{"compound": "Na4Ti5O12", "space_group": "Cm", "method": "r²SCAN", "ρ [g cm⁻³]": 3.59, "E_compound − E_competing phases [meV/atom]": 48, "energy of cohesion [eV atom⁻¹]": 5.88}
{"compound": "orthorhombic Ca3Mg4Au4", "space_group": "Immm, no. 71", "method": "r²SCAN", "ρ [g cm⁻³]": 6.63, "E_compound − E_competing phases [meV/atom]": 11, "energy of cohesion [eV atom⁻¹]": 3.09, "Fermi-level density of states [per eV per atom]": 0.43}
{"compound": "Zn2Al2S5", "space_group": "C2", "method": "r²SCAN", "ρ [g cm⁻³]": 3.09, "E_compound − E_competing phases [meV/atom]": 16, "energy of cohesion [eV atom⁻¹]": 3.90}
{"compound": "orthorhombic Hg3CdSe4", "space_group": "Pmn2_1, no. 31", "method": "r²SCAN", "ρ [g cm⁻³]": 7.27, "E_compound − E_competing phases [meV/atom]": 11, "energy of cohesion [eV atom⁻¹]": 1.95, "Fermi-level density of states [per eV per atom]": 0.00}
{"compound": "spinel MgAl5O7N", "space_group": "R3m, no. 160", "method": "r²SCAN", "ρ [g cm⁻³]": 3.65, "E_compound − E_competing phases [meV/atom]": 31, "energy of cohesion [eV atom⁻¹]": 6.18}
{"compound": "Ag7SeS3", "space_group": "Cm", "method": "r²SCAN", "ρ [g cm⁻³]": 6.79, "E_compound − E_competing phases [meV/atom]": 41, "energy of cohesion [eV atom⁻¹]": 2.94, "Fermi-level density of states [per eV per atom]": 0.35}
{"compound": "CaLa2Sb2", "space_group": "I4/mmm", "method": "r2SCAN+rVV10", "ρ [g cm⁻³]": 5.61, "E_compound − E_competing phases [meV/atom]": 35, "energy of cohesion [eV atom⁻¹]": 4.47, "Fermi-level density of states [per eV per atom]": 0.43}
{"compound": "hexagonal Tb10In3Sb3", "space_group": "P-62m, no. 189", "system": "no spin", "method": "r2SCAN+rVV10", "ρ [g cm⁻³]": 8.46, "Fermi-level density of states [per eV per atom]": 0.633}
{"compound": "triclinic Na24Er7LuBr48", "space_group": "P-1, no. 2", "method": "r2SCAN+rVV10", "ρ [g cm⁻³]": 4.21, "E_compound − E_competing phases [meV/atom]": 7}
{"compound": "CdGa2SnO6", "space_group": "R3", "method": "r²SCAN", "ρ [g cm⁻³]": 6.99, "E_compound − E_competing phases [meV/atom]": 55, "energy of cohesion [eV atom⁻¹]": 4.48}
{"compound": "orthorhombic PrMnSi2", "space_group": "Cmcm, no. 63", "method": "r²SCAN", "ρ [g cm⁻³]": 5.54, "E_compound − E_competing phases [meV/atom]": -6, "Fermi-level density of states [per eV per atom]": 0.32}
{"compound": "Zn2SiO4-III", "space_group": "Pnma", "method": "r²SCAN", "ρ [g cm⁻³]": 4.27, "E_compound − E_competing phases [meV/atom]": 14, "energy of cohesion [eV atom⁻¹]": 4.96, "observed": "Zn2SiO4 (willemite, R-3): density = 3.9 g/cm³"}
{"compound": "orthorhombic Ti3CrCo2", "space_group": "Cmmm, no. 65", "method": "r2SCAN+rVV10", "ρ [g cm⁻³]": 6.47, "E_compound − E_competing phases [meV/atom]": 50, "energy of cohesion [eV atom⁻¹]": 4.97, "Fermi-level density of states [per eV per atom]": 0.76}
{"compound": "orthorhombic ScInS3", "space_group": "Cmc2_1, no. 36", "method": "r2SCAN+rVV10", "ρ [g cm⁻³]": 3.65, "E_compound − E_competing phases [meV/atom]": 52, "energy of cohesion [eV atom⁻¹]": 4.64}
{"compound": "rock salt LuBi", "method": "r2SCAN+rVV10", "ρ [g cm⁻³]": 10.87, "energy of cohesion [eV atom⁻¹]": 4.50, "Fermi-level density of states [per eV per atom]": 0.115}
{"compound": "cubic SrMg3O4", "space_group": "Pm-3m, no. 221", "method": "r²SCAN", "ρ [g cm⁻³]": 3.91, "E_compound − E_competing phases [meV/atom]": 383, "energy of cohesion [eV atom⁻¹]": 4.88}
{"compound": "tetragonal MgGeAs2", "space_group": "I-42d, no. 122", "method": "GGA-PBEsol", "ρ [g cm⁻³]": 4.17, "E_compound − E_competing phases [meV/atom]": 35}
{"compound": "orthorhombic LaMg4In2", "space_group": "Pnnm, no. 58", "method": "r²SCAN", "ρ [g cm⁻³]": 4.40, "E_compound − E_competing phases [meV/atom]": 5, "energy of cohesion [eV atom⁻¹]": 2.55, "Fermi-level density of states [per eV per atom]": 0.31}
{"compound": "trigonal BaMnTeO6", "space_group": "P312, no. 149", "method": "r2SCAN+U+rVV10", "ρ [g cm⁻³]": 5.30, "E_compound − E_competing phases [meV/atom]": -65}
{"compound": "rhombohedral Sc4Sb3Se", "space_group": "R-3m, no. 166", "method": "r2SCAN+rVV10", "ρ [g cm⁻³]": 5.43, "E_compound − E_competing phases [meV/atom]": 17, "energy of cohesion [eV atom⁻¹]": 4.80, "Fermi-level density of states [per eV per atom]": 0.27}
{"compound": "cubic In3AlP4", "space_group": "P-43m, no. 215", "method": "r2SCAN+rVV10", "ρ [g cm⁻³]": 4.27, "E_compound − E_competing phases [meV/atom]": 9, "energy of cohesion [eV atom⁻¹]": 3.67}
{"compound": "monoclinic Zr12V12C17", "space_group": "C2/m, no. 12", "system": "no spin", "method": "r²SCAN", "ρ [g cm⁻³]": 6.11, "energy of cohesion [eV atom⁻¹]": 6.97, "Fermi-level density of states [per eV per atom]": 0.385}
{"compound": "Mn2VGe", "space_group": "Fm-3m", "method": "r²SCAN", "ρ [g cm⁻³]": 6.98, "E_compound − E_competing phases [meV/atom]": 0, "energy of cohesion [eV atom⁻¹]": 4.00, "Fermi-level density of states [per eV per atom]": 0.25}
{"compound": "orthorhombic Ba4Y2Cu6NiO15", "space_group": "Amm2, no. 38", "method": "r²SCAN", "ρ [g cm⁻³]": 6.28, "E_compound − E_competing phases [meV/atom]": 17, "energy of cohesion [eV atom⁻¹]": 5.10, "Fermi-level density of states [per eV per atom]": 0.19}
{"compound": "cubic Cs2Ba2(CO3)3", "space_group": "I2_13, no. 199", "method": "r²SCAN", "ρ [g cm⁻³]": 4.30, "E_compound − E_competing phases [meV/atom]": -2, "energy of cohesion [eV atom⁻¹]": 5.60}
{"compound": "orthorhombic NdNb2O6F", "space_group": "Imma, no. 74", "method": "r2SCAN+rVV10", "ρ [g cm⁻³]": 5.20, "E_compound − E_competing phases [meV/atom]": 91}
{"compound": "tetragonal RbFe2P2", "space_group": "I4/mmm, no. 139", "method": "r²SCAN", "ρ [g cm⁻³]": 4.15, "E_compound − E_competing phases [meV/atom]": -61, "energy of cohesion [eV atom⁻¹]": 3.87}
{"compound": "orthorhombic Mn2B", "space_group": "Fddd, no. 70", "method": "r²SCAN", "ρ [g cm⁻³]": 7.29, "E_compound − E_competing phases [meV/atom]": 37, "energy of cohesion [eV atom⁻¹]": 4.49, "Fermi-level density of states [per eV per atom]": 0.22, "observed": "density = 7.19 g/cm³ (orthorhombic, FeCrB type, single crystal, X-ray diffraction)"}
{"compound": "Cd5OS4", "space_group": "I-4m2", "method": "r²SCAN", "ρ [g cm⁻³]": 5.07, "E_compound − E_competing phases [meV/atom]": 48, "energy of cohesion [eV atom⁻¹]": 2.85}
{"compound": "orthorhombic V3MoRu2", "space_group": "Cmmm, no. 65", "method": "r²SCAN", "ρ [g cm⁻³]": 9.16, "E_compound − E_competing phases [meV/atom]": 6, "energy of cohesion [eV atom⁻¹]": 5.68, "Fermi-level density of states [per eV per atom]": 0.78}
{"compound": "Heusler Co2MnSi", "space_group": "Fm-3m, no. 225", "method": "r²SCAN", "ρ [g cm⁻³]": 7.66, "E_compound − E_competing phases [meV/atom]": -66, "energy of cohesion [eV atom⁻¹]": 4.83, "Fermi-level density of states [per eV per atom]": 0.28}
{"compound": "LaAl5", "space_group": "P6/mmm", "method": "r²SCAN", "ρ [g cm⁻³]": 3.79, "E_compound − E_competing phases [meV/atom]": 36, "energy of cohesion [eV atom⁻¹]": 3.93, "Fermi-level density of states [per eV per atom]": 0.49}